Calculated properties

Q: What does DD-r2SCAN give for C_Al-Si_Al in alpha-Al2O3 (space group R-3c) (ground-state configuration in each charge state) (remark: not checked against measurements)?
A: The lowest principal elastic dipole moment at charge +2 and EF = Ev (positive sign: defect expands the lattice) is -13.6 eV, the intermediate principal value of the elastic dipole tensor (positive = expansive) for charge state +2, Fermi level at the VBM is -13.6 eV and the elastic dipole tensor, max. principal value (q = +2, EF at VBM, > 0 for expansion) is 17.1 eV.

Task: estimate the HSE06 on r2SCAN geometries result for an O atom (bonded to 2 In and 1 Ga; 3.20 Å from the defect) at an O vacancy with one H 3.1 Å away (charge -1; as H on metal; the missing O was bonded to 4 In; the metals nearest to the vacant site are In at 1.7 Å, In at 1.9 Å, In at 2.2 Å, In at 3.1 Å and In at 3.7 Å) in amorphous indium gallium zinc oxide with an atomic ratio of In:Ga:Zn = 10:1:1 (remark: such values missed their lab check; a learned potential made the glass; it may ionize in a larger cell; metals trap two of the electrons, and in HSE06 such forms are almost never as stable as charge +1).
Answer: ¹⁷O C_Q 3.53 MHz

Q: What does HSE06-D3(BJ)//r2SCAN+rVV10 give for the etch step (*O)SiF3 + HF(g) + NH3(g) → *OH + NH3(g) + SiF4(g) (HF breaking the last Si-O back bond, with NH3 as the proton's relay; once the site has reacted with 2 HF) on amorphous SiO2 surface bearing 1.4 free OH groups per square nanometer (Si site with initial Si-F bond lengths of 1.56, 1.57 and 1.58 Å and Si-O of 1.59 Å, cleavage of the 1.59 Å bond, 1.45 nm² surface cell) (remark: not checked against measurements; one patch of a glass that a learned potential made; one site of one small amorphous model; the surface is metastable, as it has a lower form)?
A: The energy of co-adsorption of both molecules prior to reaction (exothermic negative) is -1.16 eV, the overall reaction energy (isolated reactants to isolated products) is 0.03 eV, the ΔEr for the most favorable site identified (isolated reactants → isolated products) is -0.04 eV, the adsorbed product complex energy with respect to the isolated reactants is -1.08 eV and the product desorption energy (total for both gas molecules) is 1.12 eV.

Task: estimate the transition-state theory on RPBE//r2SCAN+rVV10 result for the ligand transfer F* + AlCl(CH3)2 → CH3* + AlFCl(CH3), which hands CH3 to a top Al atom (originally bonded to 5 F) on (11-20)-oriented α-AlF3 (surface area of 1.39 nm² per cell) (remark: r2SCAN+rVV10 missed its lab check on barriers; a higher saddle may lie on the way; a lower path may exist; the products lie above the transition state).
Answer: log10 k (k in s⁻¹) at 150 °C, starting from the adsorbed state 6.7, log10 k (k in s⁻¹) at 250 °C, starting from the adsorbed state 7.9 and log10 k (k in s⁻¹) at 350 °C, starting from the adsorbed state 8.7

Task: estimate the harmonic transition-state theory on rev-vdW-DF2 result for the reaction Si3H8* → SiH3SiHSiH3* + H* on Si-terminated C54-TiSi2(111) precovered with 3.7 N(CH3)2 per nm² (1.36 nm² cell) (remark: this method missed its lab check on clean surfaces' barriers; the layer rearranges into a higher form than its reference, and a lower one may exist; any barrier to entering the layer is left out).
Answer: log10(reaction probability per collision from the gas) at 300 °C, site blocking by the layer ignored -7.1

Q: What does a mean-field microkinetic model on RPBE//rev-vdW-DF2 (worse than guessing on published processes) give for thermal ALD of TiAl on Al-terminated γ-TiAl(110) from TiI4, then Al(CH3CH(CH2)CH3)3 (doses: 10 Pa for 2 s then 100 Pa for 10 s, with 5 s purges) (remark: this model missed its lab check; saturation is unsure, as dense layers rebuild the surface; no growth of TiAl; that may be false, as this functional puts deposition too far uphill)?
A: The net Al atom uptake per ALD cycle at 400 °C is -0.047 atoms/nm² and the net Ti atom uptake per ALD cycle at 400 °C is -0.047 atoms/nm².

Q: What does HSE06 on r2SCAN geometries give for an O atom (bonded to 4 Zn; 3.94 Å from the defect) at an O vacancy holding two H (charge 0; as two H on metals; the missing O was bonded to 2 In and 2 Zn; nearest metals Zn at 1.9 Å, In at 2.2 Å, In at 2.5 Å, Zn at 2.7 Å and Zn at 3.6 Å) in In-Zn-O in the amorphous phase (In:Zn at. ratio 1:5) (remark: such values missed their lab check; a learned potential made the glass)?
A: The ¹⁷O C_Q is -2.50 MHz.

Q: What does DD-RSH-CAM give for a B_As center in ordered AlSb0.5As0.5 (space group P-4m2) (ordered phase of the alloy) (remark: spin-orbit coupling matters here, and is left out; may be too deep)?
A: The transition level ε(0/1-) measured from the VBM is 0.30 eV, the transition level ε(0/1-) measured down from the CBM is 1.12 eV, the transition level ε(1-/2-) measured from the VBM is 0.57 eV and the transition level ε(1-/2-) measured down from the CBM is 0.85 eV.